{"compound": "Ge₄Pd₂Sc₃", "space_group": "C2/m", "method": "r2SCAN meta-GGA", "C11 [GPa]": 152, "C12 [GPa]": 110, "C13 [GPa]": 64.0, "C22 [GPa]": 175, "C23 [GPa]": 62.7, "C33 [GPa]": 217}
{"compound": "AgBaF₄", "space_group": "C2/c", "method": "r2SCAN meta-GGA", "C46 [GPa]": 0.3}
{"compound": "BaBiPd₂Sn", "space_group": "P2₁/m", "method": "r2SCAN+rVV10", "C11 [GPa]": 120, "C12 [GPa]": 61.4, "C13 [GPa]": 58.8, "C22 [GPa]": 109, "C23 [GPa]": 56.6, "C33 [GPa]": 103}
{"compound": "La₂S₄Y₃", "space_group": "C2/m", "method": "r2SCAN meta-GGA", "C44 [GPa]": 36.8, "C55 [GPa]": 44.3, "C66 [GPa]": 59.1, "C15 [GPa]": -3.3, "C25 [GPa]": -10.4, "C35 [GPa]": 20.5}
{"compound": "Ag₂HfTe₃", "space_group": "C2/m", "method": "r2SCAN+rVV10", "C46 [GPa]": 0.8}
{"compound": "Ge₂Pt₂Y", "space_group": "P4/nmm", "method": "r2SCAN meta-GGA", "C11 [GPa]": 181, "C12 [GPa]": 101, "C13 [GPa]": 139, "C33 [GPa]": 185, "C44 [GPa]": 36.1, "C66 [GPa]": 5.1}
{"compound": "Cu₅O₈Zn", "space_group": "F4̄3m", "method": "r2SCAN meta-GGA", "C11 [GPa]": 259, "C12 [GPa]": 151, "C44 [GPa]": 78.4}
{"compound": "Ag₃MgSr₄", "space_group": "Pmm2", "method": "r2SCAN meta-GGA", "C44 [GPa]": 15.9, "C55 [GPa]": 15.1, "C66 [GPa]": 17.5}
{"compound": "MgCoIn5", "space_group": "P4/mmm", "method": "r2SCAN meta-GGA", "C11 [GPa]": 95.1, "C12 [GPa]": 35.9, "C13 [GPa]": 44.3, "C33 [GPa]": 70.4, "C44 [GPa]": 8.4, "C66 [GPa]": 20.1}
{"compound": "PdSeTe", "space_group": "Pmn2₁", "method": "r2SCAN meta-GGA", "C44 [GPa]": 22.5, "C55 [GPa]": 21.1, "C66 [GPa]": 11.4}
{"compound": "Ba₃Ir₂O₉Y", "space_group": "P3̄m1", "method": "r2SCAN meta-GGA", "C11 [GPa]": 268, "C12 [GPa]": 111, "C13 [GPa]": 113, "C33 [GPa]": 252, "C44 [GPa]": 84.3, "C14 [GPa]": -8.3}
{"compound": "La₂MgO₄", "space_group": "Cmce", "method": "r2SCAN meta-GGA", "C11 [GPa]": 224, "C12 [GPa]": 94.0, "C13 [GPa]": 60.0, "C22 [GPa]": 263, "C23 [GPa]": 99.8, "C33 [GPa]": 188}
{"compound": "Cl₆LiScTl₂", "space_group": "Fm3̄m", "method": "r2SCAN+rVV10", "C11 [GPa]": 53.8, "C12 [GPa]": 21.9, "C44 [GPa]": 17.9}
{"compound": "AgBaRhSb₂", "space_group": "P4/nmm", "method": "r2SCAN+rVV10", "C11 [GPa]": 130, "C12 [GPa]": 42.6, "C13 [GPa]": 60.5, "C33 [GPa]": 117, "C44 [GPa]": 37.7, "C66 [GPa]": 29.8}
{"compound": "HfMo₄Ta", "space_group": "Cmmm", "method": "r2SCAN meta-GGA", "C44 [GPa]": 92.9, "C55 [GPa]": 151, "C66 [GPa]": 94.5}
{"compound": "Heusler Au₂InNd", "method": "r2SCAN meta-GGA", "C11 [GPa]": 115, "C12 [GPa]": 82.1, "C44 [GPa]": 20.8}